monoclinic HfSnS₃Se in No. 8, +1% biaxial strain in the (001) plane | PBE+D3(BJ) | lattice parameter a: 13.35 Å | unit cell dimension b: 3.701 Å | cell length c: 6.427 Å | density ρ: 5.585 g/cm^3 | average nearest-neighbor distance: 2.576 Å | shortest bond length from S to its first coordination sphere: 2.541 Å